DFT results

At the r²SCAN+SOC level, V_Ca[0] (site 1 of 2) in Ca2SnBiO6 (space group R3, #146) (30-atom cell, from the pure elements) shows a defect formation energy of 7.12 eV. According to r2SCAN, In substituting for Si in Cu2FeSiS4 (space group Pmn21) (1 in 4) (remark: doubtful: the moment doesn't fit the electron count, so bands are partly filled on this k-mesh) has a theoretical widest gap near the Fermi level of 0.457 eV and a theoretical gap between filled and empty levels of 0.000 eV. According to PBEsol, Ba3Bi2 (space group P-3m1, #164) has a mean distance to the nearest neighbour of 3.544 Å, a lattice constant a of 5.931 Å and a mean distance from Ba to its 11 nearest neighbours of 3.935 Å. According to HSE06, RbH2OF (space group Pnma, #62) has a theoretical band gap of 7.35 eV. At the r2SCAN level, SrRh2Sn2 (space group I4/mmm) shows a lattice constant a of 4.439 Å, a lattice constant c of 11.51 Å, a density of 7.774 g/cm³, a mean distance to the nearest neighbour of 2.778 Å and a shortest distance between two atoms of 2.600 Å. According to r2SCAN, the (110) surface of CaY2Cu (space group P4/mmm) (9.9 Å film) has a density of states within about 0.2 eV of the Fermi level of 0.926 states/eV per atom. At the r2SCAN level, a (10-10)-oriented surface of Ta5Mo (space group P-3m1, #164) (8.0 Å film) shows a mean distance to the nearest neighbour of 2.710 Å, a distance between the film's outermost nuclei of 6.489 Å and a shortest distance between two atoms of 2.624 Å. According to rev-vdW-DF2, SnVPtS6 (space group Cm, #8) has a largest spin moment on one atom of 1.080 μB. At the WC level, δ-Al3Ni2 shows a density of states within about 0.4 eV of the Fermi level of 0.287 states/eV per atom. At the HISS level, a (100) film of KGeF3 (about 14 Å thick (on the ordered crystal's own axes), with Cs for the outermost K) shows a theoretical band gap of 4.88 eV. According to LDA, Ru_Co in delafossite PdCoO2 (space group R-3m, #166) (1 in 7) has a density of states within about 0.4 eV of the Fermi level of 0.610 states/eV per atom, a spin polarisation near the Fermi level of -4.12 %, a net spin moment of the cell of 0.381 μB and a largest spin moment on one atom of 0.303 μB. According to HSE06+D3, a sheet of CdPSe2S (space group C2/m) (2 layers) has a mean electron mass of 0.20 electron masses. At the r2SCAN level, a (101)-oriented surface of La5Cu4Zn (space group P4/mmm, #123) (3.5 Å film) shows a work function of 2.77 eV. At the LDA level, Zn_Al in trititanium aluminide (space group I4/mmm, #139) (1 in 9) shows a density of states within about 0.4 eV of the Fermi level of 1.103 states/eV per atom. At the BEEF-vdW level, the (001) surface of Pd6NiIn5 (space group Immm) (19.4 Å film) (remark: doubtful: it includes the strain energy of another functional's geometry) shows a surface energy of 0.68 J/m². At the MACE-MPA-0 (machine-learned potential) level, Pt_B in magnesium boron nitride (space group P63/mmc, #194) (1 in 6) shows a substitution energy of 3.57 eV.